DFT results

When hexagonal CuIn (P6/mmm) is calculated with DFT (r2SCAN), the real part of the dielectric function at 633 nm is -13 and the imaginary permittivity ε″ at 633 nm is 24.

We ran r2SCAN+U on monoclinic nickel tungstate (NiWO$_{4}$) (P2$_{1}$/c) and found that its Ni-projected spin moment magnitude from a calculation with spin-orbit coupling is 1.69 μ_B.

When tetragonal Ca$_{2}$Ni$_{3}$RhSn$_{4}$ (P$\bar{4}$m2) is calculated with DFT (r2SCAN), the volume per atom is 20.0 A^3/atom.

When Hg3SiS2F6 (P-3m1) is calculated with r2SCAN+rVV10, the 2p-projected electron count per F site in the occupied bands is 5.7 and the VBM-referenced center of mass of the occupied F 2p partial DOS is -1.98 eV.